DFT results

Boltzmann equation in PET-OMat, on a structure that the potential relaxed and DFT didn't run on EuTa2WS6 [Amm2, no. 38], temperature: 300 finished: mean phonon thermal conductivity κ_ph at 300 K from the Peierls-Boltzmann equation with a learned interatomic potential = 12.25 W/(m K), BTE-calculated κ_latt in the direction of easiest heat flow at 300 K (ML interatomic potential) = 22.53 W/(m K), LTC in the most thermally resistive direction at 300 K from the phonon Boltzmann equation with MLIP force constants = 3.98 W/(m K), ratio of κ_L along the most conductive direction to that along the least conductive at 300 K (Boltzmann transport, ML interatomic potential) = 5.66, mean phonon thermal conductivity κ_ph at 300 K for isotopically pure material (Boltzmann transport, machine-learned force field) = 12.49 W/(m K), average phonon broadening relative to mode frequency at 300 K from the BTE with a machine-learning force field = 0.36 %
DFT-r2SCAN run on Lu3HfPt4Sn4 [P-43m, no. 215] finished: bulk elastic modulus = 119 GPa
r2SCAN+rVV10 run on HfTeS(100) surface [C2/m, no. 12] finished: work function φ = 4.9 eV
r2SCAN, harmonic run on PbTa2O6 [Pnma], element: Pb finished: lowest zone-centre optical mode frequency calculated with r2SCAN (negative if imaginary) = 31 cm-1, ω_max(Γ) (r2SCAN, no LO-TO splitting) = 909 cm-1, DFT (r2SCAN) frequency of the lowest-lying period-doubling lattice mode (imaginary taken as negative) = 26 cm-1, frequency of the leading phonon instability in r²SCAN (negative, 0 if no mode is unstable) = 0 cm-1, highest phonon frequency calculated with r2SCAN = 909 cm-1, r²SCAN mean phonon frequency = 333 cm-1
DFT-r2SCAN run on Ta2CN [P4/mmm, no. 123] finished: shear modulus μ = 189 GPa, elastic modulus (E) = 481 GPa
DFT-r2SCAN run on LiTiO2 [I41/amd, no. 141] finished: optical transmission window width above the lowest-energy plasmon = 2.32 eV, chroma C* = 63, color coordinate L* = 78, CIELAB a* = 3, b* = 63, smallest principal value of ħω_p = 1.75 eV
DFT-r2SCAN run on Cs2PtSn12 [Fm-3, no. 202] finished: formation energy per atom = -0.1 eV/atom
DFT-PBEsol run on ZnBeSe2 [R3m], temperature: 300 finished: κ_lat,c (300 K, BTE, PBEsol) = 19.24 W/(m K)
DFT-r2SCAN run on LiMn3AsTe3 [R3m] finished: crystal density = 4.54 g/cm^3, energy relative to competing phases = 194 meV/atom, cohesive energy = 3.08 eV/atom, density of states at the Fermi energy = 0.24 per eV per atom
r2SCAN+U run on KGaV2O7 [P21/c, no. 14] finished: shear modulus μ = 37 GPa, elastic modulus (E) = 95 GPa
r2SCAN with the coupling to phonons run on ZrNb2 [P-3m1], spin-orbit: if heavy finished: Sommerfeld constant from r2SCAN with any spin-orbit coupling correction included = 23.56 mJ/(mol K²)
r2SCAN with the gap of HSE06, with independent particles run on Al8C5S2 [P-3m1, no. 164] finished: imaginary part of the film's refractive index at 532 nm = 0.00, thin-film refractive index (n) at λ = 532 nm = 2.54
DFT-r2SCAN run on Na4(CN)2(CN2) [I-42d] finished: formation energy per atom = -0.4 eV/atom
r2SCAN+rVV10 run on anti-CdI2-type Ag2O (remark: the magnetic order is undecided) finished: net magnetization = 0.1 μB/atom
DFT-r2SCAN run on LiInP(01-12) surface [P-3m1, no. 164] finished: surface energy σ = 0.6 J/m²
DFT-r2SCAN run on Mn5Fe4Ge2Se5 [I4/mmm, no. 139] finished: bulk elastic modulus = 79 GPa
DFT-PBEsol run on NbP2 [C2/m], (001) surface finished: surface energy σ = 1.8 J/m²
DFT-r2SCAN run on ScTaO4 [I41md, no. 109] finished: crystal density = 6.76 g/cm^3, energy relative to competing phases = 28 meV/atom, cohesive energy = 7.34 eV/atom
r2SCANh run on Lu2W3O12 [Pba2, no. 32] finished: low-frequency dielectric constant = 7
r2SCAN+U run on SrFe2O4 [P21] finished: bulk elastic modulus = 62 GPa
DFT-r2SCAN run on Ti3NbN4 [R3m, no. 160] finished: net magnetization = 0.0 μB/atom
r2SCAN+rVV10 run on Na3NbO4 [I-43m] finished: net magnetization = 0.0 μB/atom
PBEsol with the coupling to phonons run on Ti3NbC4 [I4/mmm, no. 139] finished: electronic specific heat coefficient γ = 6.86 mJ/(mol K²)
HSE06+D3 run on TlP [F-43m] finished: formation energy per atom = 0.2 eV/atom